Relaxed structures from a DFT study of interstitial H near the interface of HfO2 on In-terminated InP(001)

They can include metastable forms and reference structures, such as a clean host or a free molecule. Learned potentials proposed many of the starting structures, and made any amorphous part.

A periodic cell (H3Hf40In48O91P40, charge +1), relaxed in r2SCAN:
222
Lattice="11.8136 0 0 0 11.8136 0 -0.8021 0.7051 27.9106" pbc="T T T"
In 9.155 5.6 0.148
In 5.189 9.041 0.071
O 1.347 1.586 0.227
In 11.744 8.77 0.205
In 2.262 5.985 0.294
In 8.509 0.02 0.631
In 11.278 2.885 0.59
In 2.758 0.049 1.101
P 7.168 4.496 1.498
P 10.046 7.489 1.619
P 3.929 7.429 1.654
P 6.767 10.343 1.747
P 4.299 1.862 1.831
P 0.985 4.503 1.885
P 1.056 10.3 1.972
P 9.864 1.513 2.144
In 5.592 5.996 3.018
In 8.414 8.937 3.115
In 5.552 0.116 3.321
In 2.629 3.156 3.309
In 11.401 6.076 3.318
In 8.369 3.131 3.35
In 2.628 8.845 3.361
In 11.447 11.855 3.449
P 7.001 7.439 4.627
P 1.17 1.6 4.745
P 4.148 4.635 4.69
P 9.891 10.335 4.726
P 6.986 1.589 4.816
P 9.918 4.58 4.766
P 1.091 7.469 4.819
P 4.042 10.45 4.766
In 5.511 3.111 6.231
In 11.448 3.075 6.193
In 2.642 6.028 6.232
In 8.444 6.043 6.235
In 5.573 8.95 6.169
In 8.516 11.901 6.217
In 11.415 8.968 6.254
In 2.585 11.929 6.266
P 4.048 1.638 7.696
P 10.002 1.568 7.68
P 1.116 4.564 7.653
P 6.988 4.564 7.726
P 4.086 7.529 7.702
P 9.946 7.495 7.702
P 7.05 10.413 7.668
P 1.08 10.466 7.71
In 8.517 3.066 9.135
In 11.47 6.05 9.149
In 5.578 11.948 9.073
In 2.575 3.129 9.163
In 5.53 6.056 9.221
In 2.575 8.995 9.175
In 8.523 8.978 9.204
In 11.456 11.937 9.235
P 7.041 1.567 10.587
P 9.997 4.557 10.583
P 4.095 10.52 10.552
P 1.117 1.678 10.651
P 3.976 4.631 10.687
P 1.09 7.534 10.662
P 7.051 7.51 10.675
P 10.04 10.386 10.712
In 5.509 3.067 11.973
In 5.558 9.069 12.037
In 2.66 12.017 12.022
In -0.28 3.239 12.131
In 8.559 5.995 12.112
In 8.518 11.886 12.071
In 2.491 6.113 12.245
In -0.353 8.894 12.312
P 9.978 1.678 13.421
P 6.972 4.506 13.44
P 1.299 10.517 13.511
P 4.13 1.634 13.594
P 4.081 7.698 13.562
P 7.015 10.477 13.581
P 9.972 7.323 13.737
P 0.928 4.756 13.791
In 11.362 11.88 14.679
In 8.326 2.921 14.848
In 2.817 3.429 14.755
In 5.627 6.136 14.796
In 8.406 8.893 14.991
In 2.961 9.39 15.097
In 5.774 12.129 15.054
O 10.177 10.207 15.164
O 3.989 5.07 15.588
In 11.035 6.021 15.769
O 7.23 1.509 15.923
O 9.512 4.341 15.879
O 7.098 7.186 15.884
O 4.478 10.64 16.009
H 2.154 8.987 16.563
O -0.371 7.971 16.711
O -0.18 11.855 16.745
O 2.516 3.102 16.817
Hf 10.721 9.887 17.039
O 0.979 5.68 17.129
O 8.63 9.068 17.152
Hf 3.146 5.141 17.422
O 5.073 1.189 17.59
O 7.021 3.67 17.675
Hf 8.955 4.123 17.781
O 3.027 7.147 17.841
O 6.83 11.271 17.771
O 9.126 2.08 17.895
O 10.284 5.798 17.914
Hf 7.22 7.435 17.865
Hf 4.85 10.894 17.929
O -0.039 2.865 17.955
Hf 7.117 1.559 18.123
Hf 3.415 2.055 18.248
Hf 1.004 7.592 18.203
O 4.416 3.895 18.348
O 5.85 8.84 18.276
O 0.593 9.582 18.348
O 9.764 11.165 18.304
Hf 10.939 1.114 18.358
O 5.493 6.346 18.355
O 2.945 11.823 18.413
Hf 0.097 4.592 18.798
O 7.873 5.644 18.935
Hf 8.122 10.224 19.014
O 2.071 4.887 19.209
Hf 6.013 4.604 19.43
Hf 4.278 7.696 19.406
O 8.533 8.025 19.403
O 3.999 9.814 19.516
O 9.953 4.193 19.609
O 0.466 11.941 19.605
Hf 1.885 10.489 19.659
O 6.314 2.632 19.817
O 7.745 0.509 19.869
O -0.172 6.89 19.868
O 2.17 8.22 19.937
Hf 9.552 6.377 20
O 3.1 2.516 20.169
O 10.418 1.54 20.518
O 4.175 5.657 20.516
O 6.824 9.872 20.632
O 9.517 10.196 20.603
O 5.034 12.167 20.675
O 0.347 4.097 20.792
Hf 2.354 4.342 21.161
Hf 10.984 11.522 21.243
Hf 6.812 1.47 21.386
O 4.877 8.039 21.375
O 0.569 9.931 21.35
Hf 4.988 10.264 21.373
Hf 10.283 3.339 21.468
O 6.526 5.048 21.48
O 2.848 11.149 21.478
O 9.349 5.28 21.734
Hf 1.05 7.831 21.683
Hf 3.434 1.31 21.776
O 8.27 2.812 22.034
Hf 8.241 9.954 22.12
O 2.025 2.737 22.346
Hf 5.05 6.18 22.329
O 1.856 6.021 22.391
O 5.06 2.18 22.53
O 8.251 8.03 22.501
O 6.833 11.53 22.592
O 0.463 12.312 22.618
O 9.737 11.22 22.849
O -0.46 7.743 22.883
O 2.379 8.804 22.921
O 3.945 4.59 23.086
Hf 7.903 4.673 23.145
Hf 1.65 10.72 23.245
O -0.549 3.446 23.26
O 4.721 10.303 23.361
O 2.767 0.791 23.753
Hf 0.815 2.103 23.915
O 6.554 6.089 23.863
O 4.031 6.842 24.152
O 9.154 6.016 24.324
O 8.052 9.907 24.285
O -0.02 10.02 24.321
Hf 4.667 3.064 24.424
O 6.615 3.353 24.405
Hf 2.284 5.665 24.41
O 9.028 3.487 24.532
Hf 8.039 7.79 24.466
Hf 6.322 11.065 24.57
O 10.885 0.927 24.748
O 2.266 3.634 24.734
O 6.012 8.452 24.654
Hf 3.873 8.902 24.665
O 0.259 5.937 24.788
Hf -0.204 8.029 24.816
Hf 9.903 10.839 24.811
O 5.262 1.012 24.911
Hf 10.498 4.685 25.128
O 2.54 10.402 25.072
O 1.981 7.768 25.198
O 8.043 12.166 25.202
O 9.799 8.622 25.401
Hf 7.92 2.248 25.647
Hf 5.501 6.62 25.723
Hf 3.458 12.12 25.763
O 1.478 1.233 25.912
O -0.007 3.252 25.855
O 4.918 4.692 25.963
O 4.934 10.522 26.013
H 1.843 7.957 26.14
O 3.754 2.4 26.435
O 7.351 6.94 26.39
Hf -0.535 1.172 26.632
O 4.285 7.98 26.598
Hf 1.874 3.276 26.728
O 2.142 5.265 26.795
O 10.696 11.065 26.777
O 9.548 2.151 26.967
O 9.805 5.061 27.082
O 0.261 8.052 27.085
O 6.772 2.281 27.312
H 8.511 11.232 27.732
O 3.137 11.487 27.69
In 5.144 3.508 27.81

A periodic cell (H3Hf40In48O91P40, net moment 1 μB), relaxed in r2SCAN:
222
Lattice="11.8136 0 0 0 11.8136 0 -0.8021 0.7051 27.9106" pbc="T T T"
In 9.153 5.571 0.141
O 1.329 1.628 0.195
In 11.67 8.807 0.213
H 9.525 10.464 0.167
In 5.348 9.434 0.26
In 8.782 0.186 0.58
In 11.568 3.146 0.736
H 2.78 8.785 0.714
In 2.707 0.166 1.154
P 3.7 7.895 1.407
P 7.195 4.47 1.462
P 10.028 7.489 1.628
P 1.349 4.867 1.664
P 4.306 1.943 1.849
P 6.975 10.598 1.819
P 0.984 10.41 1.983
P 10.025 1.729 2.123
In 5.654 6.056 2.975
In 8.484 8.995 3.136
In 11.55 6.098 3.202
In 5.587 0.255 3.342
In 2.656 3.366 3.251
In 8.43 3.225 3.35
In 2.555 9.037 3.449
In 11.474 0.185 3.476
P 7.051 7.512 4.641
P 1.249 1.733 4.724
P 4.207 4.726 4.719
P 10.013 4.68 4.728
P 9.941 10.433 4.737
P 7.051 1.69 4.836
P 1.112 7.519 4.83
P 4.103 10.551 4.788
In 5.556 3.195 6.244
In 11.491 3.151 6.177
In 2.685 6.093 6.241
In 8.526 6.124 6.214
In 5.617 9.004 6.174
In 8.546 11.965 6.23
In 2.627 0.229 6.261
In 11.451 9.044 6.254
P 10.046 1.633 7.676
P 4.101 1.709 7.715
P 1.148 4.63 7.661
P 7.055 4.643 7.717
P 4.12 7.596 7.714
P 9.997 7.567 7.716
P 1.127 10.545 7.699
P 7.08 10.473 7.68
In 8.548 3.116 9.128
In 5.602 11.993 9.086
In 2.599 3.183 9.162
In 5.567 6.105 9.213
In 11.501 6.103 9.158
In 8.548 9.026 9.208
In 2.599 9.056 9.172
In 11.481 11.986 9.23
P 7.075 1.609 10.588
P 1.144 1.72 10.65
P 10.022 4.599 10.584
P 4.119 10.562 10.564
P 4.009 4.675 10.683
P 1.118 7.588 10.666
P 7.076 7.553 10.679
P 10.065 10.43 10.716
In 5.522 3.089 11.967
In 5.572 9.097 12.043
In 2.669 12.048 12.026
In -0.269 3.266 12.127
In 8.566 6.017 12.111
In 8.528 11.91 12.079
In 2.507 6.143 12.236
In -0.344 8.922 12.32
P 9.997 1.694 13.424
P 6.98 4.52 13.437
P 1.308 10.544 13.514
P 4.148 1.651 13.593
P 4.092 7.718 13.558
P 7.018 10.503 13.593
P 9.976 7.337 13.735
P 0.937 4.785 13.777
In 2.812 3.437 14.735
In 11.359 11.884 14.693
In 8.312 2.906 14.836
In 5.614 6.133 14.791
In 8.396 8.893 14.99
In 2.954 9.39 15.1
In 5.749 12.124 15.093
O 10.174 10.205 15.159
O 3.979 5.069 15.581
In 11.007 6.011 15.771
O 7.232 1.494 15.922
O 9.492 4.323 15.869
O 7.093 7.173 15.871
O 4.462 10.623 16.027
H 2.114 8.948 16.532
O -0.4 7.949 16.709
O 2.497 3.083 16.788
O -0.186 11.831 16.753
Hf 10.708 9.87 17.038
O 0.95 5.657 17.118
O 8.616 9.05 17.145
Hf 3.127 5.117 17.418
O 5.059 1.163 17.565
O 6.992 3.631 17.674
Hf 8.924 4.096 17.769
O 2.997 7.122 17.827
O 6.815 11.247 17.767
O 9.105 2.054 17.898
O -0.057 2.833 17.939
O 10.25 5.771 17.9
Hf 7.188 7.404 17.856
Hf 4.835 10.865 17.959
Hf 7.104 1.526 18.13
Hf 3.392 2.021 18.217
Hf 0.976 7.559 18.204
O 4.393 3.858 18.327
O 5.464 6.312 18.334
O 5.82 8.811 18.253
O 0.576 9.552 18.333
O 9.747 11.14 18.305
Hf 10.924 1.088 18.37
O 2.928 11.79 18.409
Hf 0.065 4.561 18.783
O 7.839 5.608 18.924
Hf 8.102 10.184 19.008
O 2.04 4.852 19.191
Hf 5.981 4.567 19.424
Hf 4.245 7.667 19.401
O 8.498 7.984 19.385
O 3.977 9.775 19.522
O 9.921 4.16 19.586
O 0.452 11.907 19.604
Hf 1.865 10.442 19.659
O 6.291 2.587 19.82
O -0.214 6.857 19.856
O 2.139 8.184 19.927
O 7.721 12.272 19.879
Hf 9.514 6.337 19.997
O 3.084 2.479 20.133
O 10.39 1.493 20.496
O 4.153 5.625 20.48
O 6.79 9.817 20.604
O 9.494 10.126 20.59
O 4.997 12.104 20.632
O 0.306 4.059 20.768
Hf 2.313 4.293 21.143
Hf 10.948 11.469 21.236
O 0.537 9.892 21.323
Hf 6.759 1.402 21.383
Hf 10.234 3.29 21.45
O 4.849 8.003 21.364
Hf 4.965 10.218 21.42
O 6.489 4.991 21.462
O 2.828 11.083 21.479
Hf 3.376 1.253 21.736
O 9.298 5.223 21.712
Hf 0.979 7.793 21.686
O 8.234 2.739 22.023
Hf 8.2 9.889 22.099
O 1.961 2.665 22.285
O 1.816 5.977 22.327
Hf 5.01 6.135 22.307
O 5.002 2.094 22.502
O 8.194 7.967 22.478
O 6.703 11.401 22.584
O 0.427 12.253 22.601
O 9.662 11.209 22.821
O -0.495 7.706 22.894
O 3.907 4.525 23.038
O 2.287 8.748 22.96
Hf 7.857 4.614 23.138
O -0.618 3.383 23.225
Hf 1.623 10.675 23.25
O 4.609 10.181 23.408
O 2.732 0.749 23.73
O 6.515 6.061 23.831
Hf 0.75 2.056 23.885
O 4.022 6.791 24.099
O 8.023 9.838 24.237
O 6.554 3.27 24.303
O 9.085 5.946 24.296
O -0.066 10.005 24.278
Hf 4.608 2.998 24.379
Hf 2.216 5.655 24.358
Hf 8.029 7.74 24.464
O 8.96 3.434 24.559
O 2.177 3.577 24.646
Hf 6.24 10.878 24.59
O 10.827 0.902 24.725
O 0.177 5.882 24.76
O 5.978 8.465 24.763
Hf 3.72 8.79 24.776
Hf 9.869 10.791 24.79
O 5.227 0.905 24.907
Hf -0.145 8.022 24.866
O 2.451 10.363 25.115
Hf 10.427 4.658 25.151
O 1.939 7.593 25.238
O 7.956 12.023 25.24
O 9.776 8.575 25.356
Hf 7.812 2.137 25.573
Hf 5.485 6.537 25.696
Hf 3.399 12.093 25.746
O -0.08 3.213 25.83
O 1.424 1.211 25.88
O 4.972 4.604 25.93
O 4.834 10.44 26.094
O 3.718 2.388 26.352
O 7.342 6.865 26.369
Hf -0.623 1.192 26.616
Hf 1.849 3.25 26.637
O 2.222 5.204 26.642
O 4.143 7.727 26.616
O 10.673 11.061 26.736
O 9.395 2.005 26.933
O 0.145 8.156 27.021
O 9.833 5.045 27.108
O 6.731 2.229 27.269
In 1.966 7.127 27.422
O 3.162 11.704 27.734
In 5.13 3.462 27.785

A periodic cell (H3Hf40In48O91P40, net moment 1 μB), relaxed in r2SCAN:
222
Lattice="11.8136 0 0 0 11.8136 0 -0.8021 0.7051 27.9106" pbc="T T T"
In 9.23 5.404 0.143
O 1.282 1.675 0.183
In 5.299 9.37 0.331
In 11.413 9.059 0.422
H 9.781 10.538 0.547
In 8.824 0.279 0.638
In 11.553 3.275 0.747
In 2.68 0.184 1.147
P 7.05 4.581 1.492
P 9.918 7.484 1.646
P 4.011 7.637 1.647
P 1.365 4.961 1.669
P 4.264 1.958 1.832
P 6.987 10.649 1.752
P 1.006 10.458 2.06
P 10.059 1.827 2.162
In 5.588 6.098 3.016
In 8.483 9.071 3.127
In 2.657 3.418 3.239
In 11.511 6.172 3.192
In 5.596 0.284 3.312
In 8.378 3.313 3.303
In 2.626 8.978 3.353
In 11.468 0.241 3.525
P 7.015 7.573 4.609
P 1.245 1.807 4.734
P 9.987 4.726 4.711
P 4.171 4.776 4.74
P 4.089 10.575 4.735
P 7.042 1.738 4.808
P 1.106 7.581 4.806
P 9.919 10.492 4.763
In 8.518 0.209 6.235
In 2.629 0.26 6.226
In 5.55 3.232 6.228
In 11.458 3.204 6.174
In 2.632 6.142 6.244
In 8.495 6.172 6.181
In 5.584 9.048 6.158
In 11.447 9.089 6.243
P 4.091 1.743 7.698
P 10.028 1.676 7.681
P 1.117 4.667 7.671
P 7.043 4.682 7.706
P 4.098 7.63 7.708
P 9.977 7.602 7.693
P 7.057 10.507 7.673
P 1.126 10.588 7.688
In 2.579 3.206 9.15
In 8.528 3.154 9.127
In 5.58 12.023 9.08
In 5.545 6.132 9.201
In 11.463 6.135 9.156
In 2.582 9.089 9.168
In 8.53 9.054 9.193
In 11.468 12.015 9.22
P 7.06 1.632 10.585
P 10.005 4.622 10.596
P 4.104 10.588 10.567
P 1.131 1.743 10.652
P 3.993 4.692 10.677
P 1.098 7.611 10.66
P 7.063 7.572 10.671
P 10.054 10.448 10.707
In 5.502 3.102 11.963
In 5.559 9.112 12.034
In 2.648 12.064 12.031
In -0.289 3.277 12.131
In 8.544 6.035 12.114
In 8.513 11.923 12.069
In 2.486 6.158 12.226
In 11.45 8.933 12.317
P 9.984 1.694 13.431
P 6.965 4.525 13.441
P 4.079 7.727 13.549
P 1.294 10.552 13.522
P 4.136 1.659 13.599
P 7.011 10.505 13.592
P 9.963 7.341 13.743
P 0.927 4.792 13.784
In 2.802 3.444 14.744
In 11.338 11.877 14.706
In 8.286 2.895 14.835
In 5.596 6.141 14.783
In 8.381 8.892 14.998
In 2.944 9.392 15.099
In 5.735 12.116 15.09
O 10.159 10.197 15.18
O 3.978 5.068 15.596
In 11.01 5.99 15.766
O 7.218 1.479 15.937
O 9.482 4.302 15.871
O 7.077 7.17 15.875
O 4.459 10.612 16.042
H 2.111 8.915 16.527
O -0.399 7.926 16.719
O 2.51 3.074 16.8
O -0.192 11.803 16.767
O 0.962 5.636 17.13
Hf 10.704 9.844 17.05
O 8.614 9.026 17.16
Hf 3.146 5.1 17.438
O 5.061 1.139 17.6
O 6.994 3.595 17.699
Hf 8.926 4.063 17.769
O 3.005 7.108 17.847
O 6.821 11.218 17.792
O 9.11 2.02 17.909
O 10.259 5.737 17.903
Hf 7.19 7.377 17.86
O -0.034 2.793 17.953
Hf 4.839 10.842 17.975
Hf 7.106 1.496 18.149
Hf 3.388 2 18.232
Hf 0.982 7.535 18.203
O 5.466 6.282 18.345
O 5.829 8.782 18.275
O 0.586 9.528 18.343
O 9.757 11.101 18.341
Hf 10.929 1.056 18.385
O 4.4 3.829 18.351
O 2.929 11.768 18.428
Hf 0.078 4.529 18.785
O 7.845 5.578 18.925
Hf 8.103 10.148 19.035
O 2.049 4.824 19.207
Hf 5.987 4.538 19.44
Hf 4.257 7.644 19.416
O 8.503 7.951 19.396
O 3.984 9.753 19.54
O 9.932 4.118 19.578
O 0.459 11.882 19.626
Hf 1.869 10.417 19.67
O 6.295 2.555 19.848
O -0.202 6.826 19.858
O 2.145 8.158 19.946
O 7.721 12.236 19.909
Hf 9.52 6.301 19.994
O 3.083 2.448 20.152
O 10.386 1.452 20.505
O 4.156 5.614 20.493
O 6.793 9.782 20.631
O 9.497 10.078 20.621
O 4.996 12.071 20.666
O 0.307 4.031 20.776
Hf 2.309 4.273 21.163
Hf 10.947 11.43 21.25
O 0.549 9.86 21.333
Hf 6.75 1.359 21.401
Hf 10.22 3.251 21.44
O 4.829 7.989 21.393
O 6.478 4.97 21.476
Hf 4.969 10.182 21.464
O 2.839 11.033 21.511
O 9.285 5.178 21.695
Hf 0.99 7.749 21.665
Hf 3.372 1.22 21.751
O 8.223 2.7 22.03
Hf 8.199 9.851 22.13
O 1.972 2.642 22.31
O 1.827 5.959 22.342
Hf 5.002 6.119 22.33
O 4.986 2.059 22.53
O 8.172 7.934 22.505
O 6.674 11.329 22.631
O 0.436 12.215 22.615
O -0.548 7.692 22.834
O 9.642 11.213 22.828
O 3.906 4.519 23.059
Hf 7.833 4.572 23.143
O 2.192 8.673 23.054
O -0.618 3.341 23.207
Hf 1.634 10.649 23.266
O 4.565 10.12 23.455
O 2.733 0.716 23.761
O 6.505 6.044 23.846
Hf 0.766 2.02 23.906
O 4.014 6.804 24.131
O 9.09 5.889 24.24
O 6.519 3.258 24.311
O 8.073 9.79 24.284
O -0.082 9.989 24.26
Hf 4.572 2.966 24.402
Hf 2.251 5.632 24.414
Hf 8.065 7.682 24.495
O 8.929 3.377 24.567
Hf 6.242 10.8 24.642
O 10.824 0.884 24.723
O 2.224 3.553 24.666
O 0.216 5.87 24.678
Hf -0.131 7.985 24.734
O 6.009 8.464 24.829
Hf 9.884 10.795 24.796
Hf 3.704 8.767 24.861
O 5.237 0.856 24.954
Hf 10.475 4.59 25.018
O 2.403 10.331 25.168
O 7.927 11.967 25.301
O 1.906 7.575 25.384
O 9.848 8.447 25.37
Hf 7.749 2.103 25.578
O -0.038 3.144 25.74
Hf 5.519 6.512 25.722
Hf 3.397 12.058 25.791
O 1.431 1.167 25.921
O 4.918 4.599 25.922
O 4.794 10.388 26.137
O 3.714 2.345 26.386
O 7.384 6.774 26.37
Hf -0.646 1.219 26.622
Hf 1.849 3.223 26.658
O 2.19 5.189 26.669
O 4.168 7.686 26.667
O 10.674 11.075 26.716
O 9.34 1.943 26.937
O 10.028 5.005 26.94
H 0.894 9.379 26.859
O 0.351 8.638 27.183
O 6.723 2.296 27.293
In 2.079 7.113 27.564
In 5.107 3.506 27.819
O 3.097 11.609 27.769

A periodic cell (H3Hf40In48O91P40, net moment 1 μB), relaxed in r2SCAN:
222
Lattice="11.8136 0 0 0 11.8136 0 -0.8021 0.7051 27.9106" pbc="T T T"
O 1.29 1.678 0.199
In 9.244 5.458 0.168
In 11.641 8.822 0.256
In 5.289 9.309 0.29
In 8.696 0.184 0.595
In 11.482 3.229 0.748
In 2.683 0.159 1.151
P 7.067 4.585 1.498
P 9.952 7.547 1.62
P 3.976 7.602 1.625
P 1.314 4.903 1.678
P 4.255 1.944 1.845
P 6.899 10.601 1.81
P 0.989 10.4 1.982
P 9.99 1.714 2.105
In 5.551 6.068 3.008
In 8.463 9.056 3.128
In 2.615 3.382 3.243
In 11.481 6.154 3.178
In 8.378 3.255 3.286
In 2.601 8.96 3.334
In 5.544 0.258 3.354
In 11.443 0.173 3.475
P 6.996 7.54 4.597
P 1.205 1.747 4.71
P 4.142 4.743 4.734
P 9.967 4.691 4.692
P 7.022 1.717 4.813
P 1.088 7.557 4.795
P 4.044 10.541 4.758
P 9.905 10.46 4.767
In 2.588 0.231 6.234
In 8.508 0.19 6.231
In 5.53 3.213 6.228
In 11.443 3.172 6.155
In 2.616 6.124 6.235
In 8.473 6.134 6.168
In 5.571 9.021 6.151
In 11.434 9.057 6.242
P 4.066 1.72 7.691
P 10.014 1.66 7.681
P 1.102 4.639 7.657
P 7.024 4.66 7.709
P 4.084 7.607 7.706
P 9.956 7.569 7.684
P 7.043 10.486 7.666
P 1.099 10.559 7.701
In 8.517 3.139 9.126
In 2.567 3.192 9.146
In 11.452 6.11 9.145
In 5.566 12.006 9.069
In 5.533 6.117 9.201
In 8.519 9.034 9.184
In 2.573 9.069 9.168
In 11.453 12.002 9.223
P 7.045 1.618 10.58
P 9.996 4.607 10.597
P 4.095 10.575 10.565
P 1.121 1.73 10.654
P 3.981 4.678 10.679
P 1.087 7.588 10.655
P 7.054 7.559 10.671
P 10.041 10.432 10.704
In 5.497 3.094 11.964
In 5.552 9.103 12.032
In 2.644 12.056 12.03
In -0.294 3.268 12.135
In 8.542 6.029 12.113
In 8.506 11.916 12.061
In 2.481 6.149 12.228
In 11.446 8.921 12.309
P 9.976 1.686 13.429
P 6.963 4.519 13.44
P 1.293 10.538 13.518
P 4.13 1.655 13.602
P 4.073 7.722 13.553
P 7.011 10.497 13.587
P 9.966 7.333 13.743
P 0.927 4.781 13.793
In 11.339 11.87 14.694
In 8.293 2.902 14.84
In 2.808 3.443 14.759
In 5.601 6.143 14.78
In 8.386 8.889 14.992
In 2.95 9.396 15.104
In 5.748 12.12 15.076
O 10.161 10.194 15.179
O 3.986 5.07 15.604
In 11.036 5.994 15.766
O 7.221 1.485 15.939
O 9.496 4.309 15.874
O 7.079 7.174 15.875
O 4.476 10.618 16.037
H 2.14 8.95 16.556
O -0.377 7.93 16.72
O 2.526 3.081 16.818
O -0.187 11.805 16.758
Hf 10.709 9.844 17.048
O 0.988 5.644 17.143
O 8.622 9.027 17.158
Hf 3.168 5.115 17.45
O 5.076 1.146 17.612
O 7.016 3.606 17.702
Hf 8.952 4.07 17.773
O 6.836 11.227 17.794
O 9.124 2.025 17.904
O -0.027 2.803 17.95
O 10.29 5.743 17.908
O 3.022 7.121 17.861
Hf 7.206 7.388 17.858
Hf 4.855 10.85 17.967
Hf 7.12 1.504 18.149
Hf 3.407 2.01 18.246
Hf 0.997 7.545 18.219
O 5.478 6.295 18.349
O 5.846 8.793 18.281
O 9.764 11.107 18.338
Hf 10.94 1.06 18.371
O 4.421 3.839 18.361
O 0.582 9.535 18.355
O 2.941 11.774 18.417
Hf 0.104 4.532 18.792
O 7.869 5.591 18.915
Hf 8.111 10.154 19.038
O 2.074 4.832 19.22
Hf 6.014 4.554 19.434
Hf 4.271 7.662 19.429
O 8.521 7.963 19.398
O 4.008 9.772 19.547
O 9.955 4.131 19.588
O 0.464 11.887 19.616
Hf 1.884 10.432 19.658
O 6.309 2.571 19.849
O -0.181 6.837 19.875
O 7.735 12.251 19.912
Hf 9.548 6.314 19.988
O 2.159 8.185 19.952
O 3.1 2.456 20.169
O 10.397 1.468 20.502
O 4.178 5.635 20.503
O 6.802 9.798 20.638
O 9.502 10.1 20.623
O 5.014 12.097 20.675
O 0.34 4.024 20.782
Hf 2.336 4.283 21.176
Hf 10.951 11.452 21.239
Hf 6.774 1.391 21.402
O 4.854 8.012 21.41
O 0.571 9.89 21.361
Hf 10.25 3.263 21.451
O 6.52 5.002 21.468
Hf 4.978 10.212 21.465
O 2.845 11.079 21.476
O 9.334 5.207 21.704
Hf 1.013 7.761 21.706
Hf 3.405 1.244 21.772
O 8.247 2.729 22.018
Hf 8.212 9.874 22.14
O 2.021 2.653 22.349
Hf 5.044 6.135 22.326
O 1.851 5.967 22.359
O 5.02 2.084 22.549
O 8.207 7.962 22.513
O 6.673 11.347 22.62
O 0.444 12.242 22.595
O 9.691 11.187 22.847
O -0.473 7.73 22.903
O 2.299 8.734 23.005
O 3.946 4.534 23.058
Hf 7.881 4.621 23.14
O -0.569 3.347 23.211
Hf 1.633 10.669 23.197
O 4.517 10.23 23.473
O 2.727 0.647 23.785
Hf 0.788 2.03 23.931
O 6.547 6.07 23.856
O 4.067 6.79 24.131
O 6.572 3.318 24.32
O 9.132 5.942 24.267
O 8.049 9.833 24.295
O -0.004 10 24.33
Hf 4.633 3.03 24.418
Hf 2.275 5.646 24.424
O 8.982 3.417 24.512
Hf 8.078 7.723 24.501
Hf 6.255 10.886 24.632
O 10.886 0.874 24.742
O 2.267 3.56 24.696
O 0.245 5.886 24.725
O 5.986 8.479 24.758
Hf 3.788 8.737 24.79
Hf 9.903 10.791 24.822
Hf -0.112 7.987 24.877
O 5.254 0.937 24.95
Hf 10.501 4.615 25.046
O 7.958 12.057 25.206
O 1.992 7.596 25.295
O 2.364 10.323 25.284
O 9.827 8.554 25.374
Hf 7.826 2.166 25.584
Hf 5.548 6.528 25.743
O -0.003 3.164 25.751
H 1.59 10.086 25.818
Hf 3.454 12.165 25.832
O 4.95 4.619 25.945
O 1.471 1.187 25.954
O 4.811 10.454 26.106
O 3.742 2.374 26.428
O 7.4 6.848 26.384
O 4.221 7.753 26.644
Hf -0.627 1.224 26.651
Hf 1.856 3.26 26.692
O 2.207 5.225 26.675
O 10.667 11.085 26.765
O 9.406 2.041 26.904
O 10.008 5.023 26.947
O 0.278 8.347 27.017
O 6.729 2.293 27.274
In 1.97 7.153 27.546
O 3.12 11.603 27.761
In 5.136 3.515 27.857
H 8.576 11.213 27.898
